FMgO₂Sb (space group No. 11) by r2SCAN+rVV10 → lowest zone-center optical phonon frequency (negative if imaginary) 86.88 cm⁻¹
K2GaF5 (space group P4/mmm), on the lattice of K2AlF5 by DFT-r2SCAN → lowest zone-center optical phonon frequency (negative if imaginary) 92.48 cm⁻¹, direction-averaged optical dielectric constant 1.904, directionally averaged long-wavelength refractive index 1.380, n_e − n_o 0.022
Fe₅Ge (space group No. 65) by DFT-PBEsol (remark: doubtful: it relaxed to a cell whose proportions differ from the given one's by over 8%) → lowest zone-center optical phonon frequency (negative if imaginary) 97.74 cm⁻¹
B4N2AsP (space group Pm), at 1.5 GPa by SevenNet-0 (machine-learned potential) (remark: doubtful: it relaxed to a cell whose proportions differ from the given one's by over 8%) → lowest zone-center optical phonon frequency (negative if imaginary) 195.6 cm⁻¹
beta-InSe, uniaxial [112̄0] strain of -1% by DFT (LDA) → lowest zone-center optical phonon frequency (negative if imaginary) 14.67 cm⁻¹
Ge₂NiPtTi₂ (space group No. 160) by CAM-B3LYP → lowest zone-center optical phonon frequency (negative if imaginary) 116.9 cm⁻¹
BaBrKSe (space group No. 123) by DFT-PBEsol → lowest zone-center optical phonon frequency (negative if imaginary) 44.76 cm⁻¹, direction-averaged optical dielectric constant 4.058, mean phonon thermal conductivity κ_ph at a temperature of 300 K 3.886 W/(m K), κ_lat ⊥ c at 300 K 4.116 W/(m K), κ_L along the c axis at 300 K 3.426 W/(m K), average lattice thermal conductivity of the isotopically pure crystal at 300 K 3.934 W/(m K)
HgNi (space group No. 221), (001) plane strained biaxially by -2.25%, remaining dimensions unchanged by PET-MAD-S 1.6 (machine-learned potential) → lowest zone-center optical phonon frequency (negative if imaginary) 195.1 cm⁻¹